DFT results

According to DD-PBE0 on HSE06 geometries, the Zn–Zn complex (Zn(Ga)–Zn(Ga)) in zinc blende GaP (charge -1, spin 1/2, about C2v symmetry, nucleus: Ga with 4 P at 2.36 to 2.38 Å, 5.91 Å from the atom with the most spin, mean of 2 alike) (remark: probably depends on the cell's size; rough, as it's sensitive to the k-mesh; the isotropic part lacks core polarization) has an isotropic hyperfine parameter a(⁶⁹Ga) of -11.0 MHz and an anisotropic part (A∥ − a_iso)/2 of the ⁶⁹Ga hyperfine interaction of 4.02 MHz.
At the optB88-vdW//rev-vdW-DF2 level, the reaction Ni(iPr-amd)2* + H* → Ni(iPr-amd)* + HiPr-amd* on Al-terminated NiAl(100) (HiPr-amd: N,N'-diisopropylacetamidine, iPr-amd: N,N'-diisopropylacetamidinate) (remark: the same calculation in rev-vdW-DF2 missed its lab check; an adsorbed state has a lower form, perhaps behind a barrier; the path may rise further; a lower minimum lies just before the saddle; only an estimate, as no saddle converged; the top lies below the separated reactants or products) shows a reaction barrier referenced to the separately adsorbed reactants of -0.18 eV.
At the optB88-vdW//rev-vdW-DF2 level, the reaction Rh(PF3)* → Rh* + PF3* on Al/Rh-terminated RhAl(110) precovered with 11.9 Al per nm² (1.01 nm² cell) (remark: this method puts whole depositions too far uphill) shows a reaction energy for separately adsorbed reactants and products of 0.44 eV.
At the TASK level, Hf on Si's site near the interface of orthorhombic Hf0.5Zr0.5O2(100) on amorphous SiO2 (1.0 Å into the amorphous SiO2 from interface 2, at a site bonded to 5 O) (remark: one site in one model; a metastable level in HSE06; involves a charge at which the stack's own anions bond to each other; the same calculation in HSE06 missed its lab check) shows a CTL (+2/+1) relative to the o-Hf0.5Zr0.5O2 VBM of 1.23 eV.